Within r²SCAN, an O atom (bonded to 2 In, 1 Ga and 1 Zn; 3.34 Å from the defect) at an O vacancy (charge +2; the missing O was bonded to 3 In and 1 Ga; nearest metals In at 2.2 Å, Ga at 2.2 Å, In at 2.4 Å, In at 2.9 Å and Zn at 3.5 Å) in amorphous InGaZnO$_4$ (remark: not checked against measurements; a learned potential made the glass; without the cell's charged background, about 0.2 eV higher per unit of positive charge; with the core hole its sign may differ) is found to have an initial-state contribution to the O 1s binding energy shift from the average over O atoms in the defect-free film of 0.70 eV and a change in the atom's initial-state O 1s binding energy on introducing the defect of -0.04 eV.